Simulation summary

Calculations on valence-band holes in samarium oxybromide in P4/nmm, No. 129 with r2SCAN + spin-orbit coupling yield a S (900 K, doping 1e+18 cm⁻³) of 768 μV/K, a S (900 K, doping 1e+19 cm⁻³) of 570 μV/K, a S (900 K, doping 1e+20 cm⁻³) of 373 μV/K and a S (900 K, doping 1e+21 cm⁻³) of 183 μV/K.
With r2SCAN + spin-orbit coupling, we obtain for conduction electrons in cesium guanidinate in Pnma, No. 62 a S (900 K, doping 1e+18 cm⁻³) of -767 μV/K, a S (900 K, doping 1e+19 cm⁻³) of -568 μV/K, a S (900 K, doping 1e+20 cm⁻³) of -369 μV/K and a S (900 K, doping 1e+21 cm⁻³) of -166 μV/K.
Calculations on MgTaNbO$_6$ in P2$_1$2$_1$2, No. 18 with r²SCAN yield a C$_{11}$ of 285 GPa, a C$_{12}$ of 120 GPa, a C$_{13}$ of 85.8 GPa, a C$_{22}$ of 239 GPa, a C$_{23}$ of 111 GPa and a C$_{33}$ of 227 GPa.
With r²SCAN, we obtain for Au$_3$SbS$_3$ in R3c, No. 161 a C$_{11}$ of 44.7 GPa, a C$_{12}$ of 19.1 GPa, a C$_{13}$ of 27.7 GPa, a C$_{33}$ of 51.6 GPa, a C$_{44}$ of 19.5 GPa and a C$_{14}$ of 1.5 GPa.
With r2SCAN + spin-orbit coupling, we obtain for holes in BeZnGe2As4 in I-42m (remark: The undoped crystal's own electrons and holes change the coefficient by 10 μV/K or more up to 10¹⁹ per cm³ at 300 K, up to 10²⁰ at 600 K and up to 10²⁰ at 900 K, and the second set's often at heavier doping and lower temperature too. Those values, of which some even have their sign reversed, hang on the gap, and on giving electrons and holes the same relaxation time. r2SCAN can close a real gap. HSE06 gives these bands a gap of 0.37 eV) a S (600 K, doping 1e+18 cm⁻³) of -50 μV/K, a S (600 K, doping 1e+19 cm⁻³) of 30 μV/K, a S (600 K, doping 1e+20 cm⁻³) of 167 μV/K and a S (600 K, doping 1e+21 cm⁻³) of 72 μV/K.
Calculations on Sr$_2$PdTeO$_6$ in C2/m, No. 12 with r²SCAN yield a Fröhlich coupling constant α for electrons of 4.27, an electron polaron binding energy of 245 meV and a mean longitudinal optical phonon energy of 55 meV.
Calculations on ThSnI$_6$ in P-31c, No. 163 with r2SCAN+rVV10 yield an rms displacement of Th along c at 298 K of 0.131 angstrom, a root mean square atomic displacement (Th, ⊥ c, 298 K) of 0.135 angstrom, an rms displacement of Sn along c at 298 K of 0.162 angstrom, a root mean square atomic displacement (Sn, ⊥ c, 298 K) of 0.163 angstrom, an rms displacement of I along c at 298 K of 0.188 angstrom and a root mean square atomic displacement (I, ⊥ c, 298 K) of 0.173 angstrom.
Calculations on La$_2$WO$_6$ in P2$_1$2$_1$2$_1$, No. 19 with r²SCAN yield a maximum longitudinal piezoelectric coefficient e$_{33}$* of 0.16 C m⁻², a maximum longitudinal piezoelectric coefficient d$_{33}$* of 1.9 pC/N, a max. shear d coefficient of 13.8 pC/N, a magnitude of the hydrostatic piezoelectric strain constant of 0.0 pC/N, a highest longitudinal piezoelectric coefficient g of 9.6 mV m/N and a largest squared thickness coupling factor of 0.1 %.
With r2SCAN+rVV10, we obtain for Pt2CrSe6 in C2/m (at 600 K) a 100 × F$_{cubic}$/F$_{harmonic}$ at classical thermal displacements of 24, a % of heat-carrying phonon scattering from 4ph processes of 13 and a percentage contribution of tunneling to thermal conductivity of 2.
Calculations on copper titanate in P-1, No. 2 with r²SCAN yield an average Cu vibrational frequency ω$_{av}$ of 202 cm^-1, an average Ti vibrational frequency ω$_{av}$ of 309 cm^-1 and an average O vibrational frequency ω$_{av}$ of 440 cm^-1.
With r²SCAN, we obtain for Sr4Al6WO16 in I-43m (remark: has imaginary modes) a phonon ω$_{min}$ (imaginary modes negative) of -81 cm^-1 and a maximum phonon wavenumber of 999 cm^-1.
With r2SCAN + spin-orbit coupling, we obtain for valence-band holes in Cd(C$_2$H$_6$OS)$_2$(SCN)$_2$ in P-1, No. 2 a S (300 K, doping 1e+18 cm⁻³) of 719 μV/K, a S (300 K, doping 1e+19 cm⁻³) of 521 μV/K, a S (300 K, doping 1e+20 cm⁻³) of 324 μV/K and a S (300 K, doping 1e+21 cm⁻³) of 137 μV/K.
With HSE06 + spin-orbit coupling, we obtain for valence-band holes in barium bromate in C2/c, No. 15 a S (300 K, doping 1e+18 cm⁻³) of 742 μV/K, a S (300 K, doping 1e+19 cm⁻³) of 543 μV/K, a S (300 K, doping 1e+20 cm⁻³) of 346 μV/K and a S (300 K, doping 1e+21 cm⁻³) of 159 μV/K.
Calculations on spinel CdSc$_2$Se$_4$ with r2SCAN+rVV10 and r2SCAN yield a Fröhlich coupling constant α for electrons of 0.676, an electron polaron binding energy of 22 meV, a polaron effective mass m*$_p$ (electron) of 0.26 m0, a Fröhlich electron-phonon coupling parameter for holes of 1.14, a binding energy E$_{pol}$ of a hole polaron of 37 meV and a polaron mass for holes of 0.92 m0.
With r²SCAN, we obtain for SrSc$_2$S$_4$ in Pnma, No. 62 (at a temperature of 600 K) a lattice thermal conductivity κ$_L$ of 2.0 W/(m·K), a lattice thermal conductivity without isotope scattering of 2.0 W/(m·K), a lattice thermal conductivity at a grain size of 100 nm of 1.7 W/(m·K), a thermal diffusivity of the lattice of 1.1 mm²/s, a volumetric heat capacity at constant volume of 1.86 MJ/(m³ K) and a mode-heat-capacity-weighted average anharmonic linewidth as a percentage of frequency of 3.2.
With r²SCAN, we obtain for BaAl$_2$GeS$_6$ in P1, No. 1 a mean longitudinal optical phonon energy of 22 meV.